Simulation summary

product complex of the gas-phase protolysis Ru(Me-amd)2(CO)2 + (CH3)2NNH2 → Ru(CH3N(CH3)NH)(Me-amd)(CO)2 + HMe-amd, singlet; HMe-amd: N,N'-dimethylacetamidine, Me-amd: N,N'-dimethylacetamidinate | ωB97X-D3(BJ) | scissile Ru–N bond distance: 2.19 Å | Ru-N Mayer bond order (bond broken by the reaction): 0.37 | scissile H–N bond distance: 1.65 Å | H-N Mayer bond order (bond broken by the reaction): 0.23 | Ru–N separation for the bond created by the reaction: 2.08 Å | Mayer bond order of the new Ru–N bond made by the reaction: 0.72
the gas-phase protolysis Ru(NH2)2F3 + NH3 → Ru(NH2)3F2 + HF | ωB97X-D3(BJ) | interatomic distance R(Ru-N) of the newly created bond in the first product: 1.83 Å | Mayer's bond order for the new ruthenium-nitrogen bond in the first-listed product: 1.18 | net atomic charge of Ru in the first product by Hirshfeld partitioning: 0.76 e | length of the newly formed H–F bond in the second product: 0.93 Å | Mayer bond order of the new H-F bond in the second product: 0.97